Calculated properties

According to r2SCAN, MnCoGa (I4mm) has a minimum swap energy ΔE_swap over pairs of unlike atoms of 0.55 eV.
According to r2SCAN, orthorhombic HfTe₅ (Cmcm, no. 63) (elements: metals) has a minimum swap energy ΔE_swap over pairs of unlike atoms of 2.59 eV.
At the r2SCAN level, GaAlAsP (R3m) (elements: metals) shows a minimum swap energy ΔE_swap over pairs of unlike atoms of 0.07 eV.
According to r²SCAN+U, Mn3WO6 (R-3) (elements: metals) has a minimum swap energy ΔE_swap over pairs of unlike atoms of 1.98 eV.
According to r2SCAN, orthorhombic Sr₂CaP₂ (Pnma, no. 62) (elements: metals) has a minimum swap energy ΔE_swap over pairs of unlike atoms of -0.02 eV.
At the r2SCAN level, orthorhombic SrCaSn (Pnma, no. 62) shows a minimum swap energy ΔE_swap over pairs of unlike atoms of 0.41 eV.
At the r2SCAN level, cubic IrSn₂ (Fm3̄m, no. 225) shows a minimum swap energy ΔE_swap over pairs of unlike atoms of 2.79 eV.
According to r2SCAN, cubic LiPa₃O₈ (Pm3̄m, no. 221) (elements: metals) has a minimum swap energy ΔE_swap over pairs of unlike atoms of 1.14 eV.
At the r2SCAN level, trigonal RbAl₂Ge₂ (P3̄m1, no. 164) (elements: metals) shows a minimum swap energy ΔE_swap over pairs of unlike atoms of 0.99 eV.
According to r2SCAN, cubic PdCdSb (F4̄3m, no. 216) has a minimum swap energy ΔE_swap over pairs of unlike atoms of 0.51 eV.
At the r2SCAN level, antiperovskite Fe₃NiN shows a minimum swap energy ΔE_swap over pairs of unlike atoms of -0.08 eV.
According to r²SCAN+rVV10, monoclinic AgMg₂InSe₄ (Cm, no. 8) has a minimum swap energy ΔE_swap over pairs of unlike atoms of 0.09 eV.
At the r2SCAN level, DyNiGa5 (P4/mmm) (elements: metals) shows a minimum swap energy ΔE_swap over pairs of unlike atoms of 1.85 eV.
According to r2SCAN, hexagonal Sc₂PbN (P6₃/mmc, no. 194) has a minimum swap energy ΔE_swap over pairs of unlike atoms of 5.09 eV.
At the HSE06 level, SrCu2S2 (P-3m1) (elements: metals) shows a minimum swap energy ΔE_swap over pairs of unlike atoms of 1.36 eV.
At the LDA level, AlSb (elements: metals) shows a minimum swap energy ΔE_swap over pairs of unlike atoms of 2.39 eV.